Computed values

tetragonal Mo$_2$SiTc (space group P4$_2$/mmc, no. 131), (102) face
functional: r²SCAN
specific surface energy: 2.7 J m⁻²